{"compound": "CuO", "space_group": "P3_221", "system": "temperature: 300", "method": "DFT-HSE06", "relative weight of four-phonon processes in the scattering of heat-conducting phonons at 300 K with the HSE06 hybrid functional [%]": 5, "phonon mean-free-path at a normalised accumulated thermal conductivity of 0.5 at 300 K (Peierls–Boltzmann equation, HSE06) [nm]": 34.6}